Simulation summary

## LuCoGa5 (P4/mmm), Al substituting for Ga (3-fold site), 1 in 20
PBE results
cell parameter a: 4.186 Å
lattice parameter c: 6.760 Å
average nearest-neighbor distance at the 3-coordinate dopant site: 2.486 Å
per-atom volume change ΔV/V0: -0.133 %

## trigonal WSiC2 (#156)
PBE results
cell parameter a: 3.116 Å
lattice parameter c: 11.14 Å

## SnSiGe2 (P3m1), Bi substituting for Ge (next to 4 Si), 1 in 16
PBE results
cell parameter a: 4.214 Å
lattice parameter c: 13.77 Å
average nearest-neighbor distance at the 4-coordinate dopant site: 2.743 Å
per-atom volume change ΔV/V0: 2.607 %

## cubic La3InC (#221), S substituting for C, 25% S-doped
PBEsol results
cell parameter a: 5.244 Å
average nearest-neighbor distance at the 6-coordinate dopant site: 2.777 Å
per-atom volume change ΔV/V0: 4.651 %

## GaS, sheet
PBEsol results
cell parameter a: 3.588 Å
out-of-plane distance between the outermost atoms: 4.651 Å

## trigonal Ge2SbAuTe5 (#156)
PBE results
cell parameter a: 4.258 Å
lattice parameter c: 16.10 Å
density ρ: 7.239 g/cm3
mean nearest-neighbour distance: 2.948 Å
minimum atomic pair distance r_min: 2.815 Å

## ordered VCl1.5Br1.5, sheet
r2SCAN results
cell parameter a: 6.383 Å
mean nearest-neighbour distance: 2.437 Å
out-of-plane distance between the outermost atoms: 2.813 Å
mean interatomic distance between chlorine and its 2 nearest neighbouring atoms: 2.379 Å

## tetragonal Fe3Co2Ni (#123), Pt substituting for Fe (next to 4 Co, 6 Fe and 4 Ni), 8.33% Pt-doped
PBEsol results
cell parameter a: 2.827 Å
lattice parameter c: 8.373 Å
average nearest-neighbor distance at the 14-coordinate dopant site: 2.660 Å
per-atom volume change ΔV/V0: 1.617 %

## tetragonal RuAl2 (#139)
r2SCAN results
cell parameter a: 3.123 Å
lattice parameter c: 8.434 Å

## monoclinic MoSeTe (#6), Cl substituting for Se (site 1 of 4), site fraction 1/8
r²SCAN+D3(BJ) results
cell parameter a: 6.110 Å
unit-cell parameter b: 3.379 Å
lattice parameter c: 13.64 Å
average nearest-neighbor distance at the 3-coordinate dopant site: 2.635 Å
per-atom volume change ΔV/V0: 0.535 %

## Al2NP (P3m1), C substituting for N, 1 in 9
LDA results
cell parameter a: 3.409 Å
lattice parameter c: 5.827 Å
average nearest-neighbor distance at the 4-coordinate dopant site: 1.992 Å
per-atom volume change ΔV/V0: -0.140 %

## B3 CaS, As substituting for S, site fraction 1/16
PBE results
cell parameter a: 6.334 Å
average nearest-neighbor distance at the 4-coordinate dopant site: 2.904 Å
per-atom volume change ΔV/V0: 1.264 %

## tetragonal CoF2 (#136), Al substituting for Co, site fraction 1/8
PBE results
remark: doubtful
cell parameter a: 4.744 Å
lattice parameter c: 3.180 Å

## orthorhombic MgAg2 (#71)
LDA results
cell parameter a: 3.041 Å
unit-cell parameter b: 3.756 Å
lattice parameter c: 8.716 Å
density ρ: 8.008 g/cm3
mean nearest-neighbour distance: 2.817 Å
minimum atomic pair distance r_min: 2.817 Å

## hexagonal ordered Ta0.5Nb0.5C (#187), Ru substituting for Ta (site 1 of 2), site fraction 1/9
PBE results
cell parameter a: 3.709 Å
lattice parameter c: 13.23 Å
average nearest-neighbor distance at the 5-coordinate dopant site: 2.178 Å
per-atom volume change ΔV/V0: -0.637 %

## ScAlN2, (11-20) film, about 9 Å thick ({110} on the underlying cubic axes)
PBE results
cell parameter a: 5.247 Å
unit-cell parameter b: 5.296 Å
mean nearest-neighbour distance: 1.996 Å
out-of-plane distance between the outermost atoms: 7.768 Å

## tetragonal CaO (#139), at a (001) biaxial strain of +3%
PBE results
cell parameter a: 3.524 Å
lattice parameter c: 4.750 Å

## cubic ordered Na0.25Li1.75O (#215), Cd substituting for Na, site fraction 1/4
PBE results
cell parameter a: 4.829 Å
average nearest-neighbor distance at the 10-coordinate dopant site: 2.428 Å
per-atom volume change ΔV/V0: 2.990 %

## trigonal ZnMnS2 (#156), Cu substituting for Mn (site 2 of 2), 12.5% Cu-doped
PBE results
cell parameter a: 3.873 Å
lattice parameter c: 12.76 Å
average nearest-neighbor distance at the 4-coordinate dopant site: 2.326 Å
per-atom volume change ΔV/V0: -2.389 %

## SrSe (I4/mmm), La substituting for Sr, under +3% of biaxial strain in the (001) plane, 1 in 16
PBEsol results
cell parameter a: 4.512 Å
lattice parameter c: 6.133 Å
average nearest-neighbor distance at the 6-coordinate dopant site: 3.068 Å
per-atom volume change ΔV/V0: -0.377 %

## monoclinic Ca5ZnO6 (#10)
r2SCAN results
cell parameter a: 5.802 Å
unit-cell parameter b: 3.340 Å
lattice parameter c: 8.158 Å
density ρ: 3.800 g/cm3
mean nearest-neighbour distance: 2.331 Å
mean interatomic distance between zinc and its 6 nearest neighbouring atoms: 2.295 Å

## tetragonal Sr2TiNbO6 (#87)
PBEsol results
cell parameter a: 5.580 Å
lattice parameter c: 7.941 Å

## HfSiC2 (P63mc), Sb substituting for Si, under +0.8% of biaxial strain in the (0001) plane (on the ordered crystal's own axes), 1 in 8
PBEsol results
cell parameter a: 3.369 Å
lattice parameter c: 10.83 Å
average nearest-neighbor distance at the 4-coordinate dopant site: 2.158 Å
per-atom volume change ΔV/V0: 1.743 %

## hexagonal NbSeTe (#186)
rev-vdW-DF2 results
cell parameter a: 3.557 Å
lattice parameter c: 13.42 Å
density ρ: 6.761 g/cm3
mean nearest-neighbour distance: 2.673 Å
average interlayer spacing: 6.711 Å